First-principles data

orthorhombic TiMo5Nb6 (Immm, orthorhombic); r²SCAN; ΔHf -0.11 eV atom⁻¹
monoclinic USbAsO6 (Cm, monoclinic), isolated sheet, N = 2 layers; HLE16 (remark: doubtful); E_vac − E_VBM 6.99 eV
triclinic ordered Ta0.5Nb1.5O5 (P1, triclinic), neutral tantalum on the niobium site (Ta_{Nb}) (site 3 of 3), 28-atom simulation cell, with respect to the elemental phases; r²SCAN; formation energy E_f -0.64 eV
Hf3TaS7Se (P3m1), neutral Hf vacancy (site 3 of 3), 36-atom cell; LDA; density of states N(E) averaged over approximately EF ± 0.4 eV 0.313 states/eV per atom
monoclinic Bi2In2Sr2As (C2/m, monoclinic), neutral indium vacancy (V_{In}), 28 atoms per supercell; vdW-DF-cx; density of states N(E) averaged over approximately EF ± 0.4 eV 0.340 states/eV per atom
PtNiSb4 (P2/m), neutral Ni vacancy, 24-atom cell; PBEsol+DMFT; maximum dynamically screened moment of a d shell in the paramagnetic state 0.049 μB; max. instantaneous d moment 0.984 μB
4Hb-tantalum diselenide (P6_3/mmc, hexagonal), substitutional oxygen impurity at the selenium site (O_{Se}) (site 2 of 2), 1/24 substitution; r2SCAN+D3(BJ); density of states N(E) averaged over approximately EF ± 0.4 eV 0.522 states/eV per atom
rhombohedral ordered Cd0.2Zn0.8Se0.8Te0.2(11-20) (R3m, rhombohedral), 6.1 Å thin film; r²SCAN; specific surface energy 0.33 J m-2
HfTa6Mo2 (C2/m); PET-OMAD-S (machine-learned potential); compression modulus 176 GPa
ScO2 (C2/m), (010) surface, 8.4 Å film; GW (G0W0@PBE); computed band-gap energy 4.77 eV
cubic Cr23C6 (Fm-3m, cubic), substitutional molybdenum impurity at the chromium site (Mo_{Cr}) (3-fold site), 1/23 substitution; LDA (remark: doubtful: it includes the strain energy of another functional's geometry); energy of substitution 0.80 eV
hexagonal GaSc3O(10-10) (P6_3/mmc, hexagonal), 15.8 Å thin film; r²SCAN; specific surface energy 1.33 J m-2
orthorhombic ordered Ta0.6Nb0.4C (Immm, orthorhombic); GGA-PBEsol; density of states N(E) averaged over approximately EF ± 0.2 eV 0.327 states/eV per atom
MgY3Ag4 (P4/mmm); LDA; density of states N(E) averaged over approximately EF ± 0.4 eV 0.763 states/eV per atom
cubic IrPTe (P2_13, cubic), neutral iridium vacancy (V_{Ir}), 24-atom simulation cell, with respect to the elemental phases; MACE-MPA-0 (machine-learned potential); formation energy E_f 2.91 eV
monoclinic ordered GaSe0.5S0.5 (Cm, monoclinic), isolated sheet, N = 2 layers; HSE06+D3; computed smallest valence-to-conduction band gap at the same k-point 2.761 eV